Simulation summary

Q: What does r2SCAN+SOC give for the (100) surface of BaVAs2O8 (space group C2/m) (4.1 Å film)?
A: The net spin moment is 0.1 μB/atom.